Computed values

With r²SCAN+U+V (U and V by linear response), we obtain for Mn2SnSeS3 (Amm2) (element: Mn) a fundamental gap from Hubbard-corrected r2SCAN (r2SCAN+U+V) of 0.82 eV.